{"compound": "diamond-cubic Ge", "system": "Ru_Ge, overall spin moment 0 μB when the defect charge is 0, 1 μB when it is -1", "method": "HISS", "remark": "this method missed its lab check", "charge-state transition level (0/−1) referenced to the VBM [eV]": 0.86, "charge-state transition level (0/−1) under the CBM [eV]": 0.21}
{"compound": "an adatom of Hf on free-standing monolayer 1T-PtSe2", "method": "HSE06 hybrid DFT", "remark": "the same atoms are lower as another defect; not checked against measurements", "binding energy of the free neutral atom to the sheet (positive if bound) [eV]": 6.29}
{"compound": "NiAl", "space_group": "Pm3̄m", "system": "free-standing [111] nanowire (d = 1.07 nm), 38 atoms per unit cell, composition Al₁₉Ni₁₉, T = 300 K, transport along the wire axis", "method": "r2SCAN meta-GGA", "remark": "not checked against measurements", "conductance in the ballistic limit [G₀]": 10.0, "ballistic Landauer conductance per cross-sectional area G/A [×10¹⁵ S/m²]": 0.866, "ballistic conductance per unit area normalised by its bulk value": 0.801, "electrical conductivity normalized to the bulk value for the same constant relaxation time": 0.653}
{"compound": "the reaction Ta(NH)I* → TaI* + NH* on N-terminated ε-TaN(10-11)", "method": "rev-vdW-DF2", "remark": "this method missed its lab check; the saddle has no imaginary mode on a rigid slab", "forward barrier E_a,fwd, referenced to the adsorbed reactant [eV]": 0.80}
{"compound": "bare C54-TiSi₂(001) slab", "system": "reaction Hf(NMe2)4 → C8H23HfN4* + H* (by C-H scission; Hf(NMe2)4 = tetrakis(dimethylamido)hafnium) at a full inhibitor layer of butanethiol (bound by BuSH → C4H9S* + H*; 5.1 per nm²), less one molecule per cell,, surface cell area 1.57 nm², p = 10 Pa", "method": "transition-state theory on r2SCAN+rVV10", "remark": "not checked against measurements; a product has no bond to the surface, and might desorb; an unconfirmed saddle; assumes that the H is carried off; the slab has a lower form; with estimated vibrations", "log10 of the net turnover frequency in s⁻¹ at 150 °C, neglecting competing reactions": -25.2, "log10 of the net turnover frequency in s⁻¹ at 250 °C, neglecting competing reactions": -21.8, "log10 of the net turnover frequency in s⁻¹ at 350 °C, neglecting competing reactions": -19.4}
{"compound": "aqueous conversion of [Hg(CH3N5)(OH)(H2O)2]⁺ (distorted seesaw, singlet, ligand bound by 1 ring N, protonated at ring N) to [Hg(CH3N5)(OH)]⁺ (linear, singlet, ligand bound by 1 ring N, protonated at ring N)", "system": "balanced by liquid water; ligand, in any protonation state: 5-aminotetrazolate", "method": "r2SCAN-D4/SMD//B3LYP-D4 with no outer waters", "remark": "not checked against measurements", "ΔG° at 25 °C [kJ/mol]": -2.7}
{"compound": "cubic BAs", "space_group": "F-43m", "system": "interstitial Mg, in the lowest form on its migration path", "method": "r2SCAN meta-GGA", "remark": "not checked against measurements", "relaxation volume at charge +2, Fermi level at the top of the valence band [Å^3]": 18.0, "relaxation volume of the defect with charge +2, electron chemical potential at the CBM [Å^3]": 15.7}
{"compound": "Al(CH₃)F₂(ads) → Al(CH₃)F(ads) + F(ads) on the Rh(211) surface", "method": "harmonic transition-state theory on optB88-vdW//rev-vdW-DF2", "remark": "the same calculation in rev-vdW-DF2 missed its lab check on barriers", "base-10 logarithm of the forward reaction rate constant in s⁻¹ at 200 °C": 2.9, "base-10 logarithm of the forward reaction rate constant in s⁻¹ at 300 °C": 4.7, "base-10 logarithm of the forward reaction rate constant in s⁻¹ at 400 °C": 5.9, "log10 of the site-normalized backward rate constant in s⁻¹ at unit coverages, 300 °C": 11.1, "base-10 logarithm of the reactive sticking coefficient at 300 °C": 0.0}
{"compound": "COOH(ads) → COH(ads) + O(ads) on the Ru(0001) surface", "method": "optB88-vdW//rev-vdW-DF2", "remark": "not checked against measurements", "reaction energy at infinite separation of the adsorbed species [eV]": -0.76}
{"compound": "VN", "space_group": "P6̄m2", "system": "Wᵢ", "method": "RPBE on r2SCAN geometries", "remark": "not checked against measurements; it pushes an atom of V off its site", "dissolution energy of W, referenced to bulk W [eV]": 10.10}
{"compound": "Ta_Si in WSi₂(112) (tetragonal phase, Si termination, depth 4.4 Å)", "method": "RPBE on rescaled rev-vdW-DF2 geometries", "remark": "the same calculation in rev-vdW-DF2 missed its lab check on pure metals", "substitution energy of Ta for Si relative to bulk Ta and bulk Si [eV]": 1.51}
{"compound": "isolated slab of 10 cation layers cleaved from bulk rutile TiO₂ (P42/mnm) along the (001) plane", "system": "lateral cell dimensions optimized, as-cut areas used, no adsorbates", "method": "one-shot HSE06 on r2SCAN+rVV10 orbitals and geometries", "remark": "not checked against measurements; these methods wrongly put other TiO2 phases below rutile", "energy relative to bulk rutile (P42/mnm) [meV per cation]": 344.2}
{"compound": "amorphous Si3N4 with 4.3 NH2 and 4.3 NH per nm²", "system": "reaction NH2* + Hthd → thd* + NH3 (Hthd = 2,2,6,6-tetramethyl-3,5-heptanedione (enol)), 2.33 nm² cell, gas at 10 Pa", "method": "transition-state theory on rev-vdW-DF2//r2SCAN+rVV10", "remark": "this method missed its lab check on sticking probabilities; a higher saddle may lie on the way; an upper limit; its edge-sharing tetrahedra may be unusually reactive; one patch of a glass that a learned potential made; the slab has a lower form", "Arrhenius activation energy referenced to the adsorbed state at 250 °C [eV]": 0.98, "log10 of the surface reaction rate constant relative to the adsorbed state, k in s⁻¹, T = 250 °C": 2.3, "log10 of the reaction probability per surface collision at 250 °C": -9.9}
{"compound": "W₅Si₃", "space_group": "I4/mcm", "system": "Si_W–V_W defect complex", "method": "DFT (PBEsol)", "remark": "not checked against measurements", "association energy for W vacancy and Si on W's site (positive = bound) [eV]": -0.48}
{"compound": "alpha-quartz SiO2", "space_group": "P3221", "system": "Ga on Si's site next to interstitial H, net spin 1 μB at charge -1 and 0 μB at charge -2, in a metastable form at charge -2", "method": "r2SCAN meta-GGA", "remark": "it has rearranged away from the named sites; one charge is never the lowest (negative U); the pair isn't bound at some charges; this method missed its lab check", "charge-state transition level (−1/−2) referenced to the VBM [eV]": 5.76, "charge-state transition level (−1/−2) under the CBM [eV]": 0.85}
{"compound": "wurtzite AlN with B on 16.7% of the cation sites, with the dopants confined to every second basal plane", "system": "stress-free, Al40B8N48 cell, uniform polarization reversal through the layered hexagonal structure", "method": "HSE06 on r2SCAN+rVV10 geometries", "calculated band-gap energy (at the transition state) [eV]": 4.09}